Computed values

We ran DFT (r2SCAN) on orthorhombic La₂Au₄Al₃ (Cmce) and found that its interband ε2 (0.5 eV) is 101, its interband ε2 (0.75 eV) is 76, its interband ε2 (1 eV) is 48, its interband ε2 (1.25 eV) is 39, its interband ε2 (1.5 eV) is 31 and its interband ε2 (2 eV) is 20.